We ran r²SCAN on B_Ga in Al₇GaN₈ (space group No. 8) (an ordered alloy) and found that its displacement of the B atom from the lattice site (charge +1) is 0.51 Å.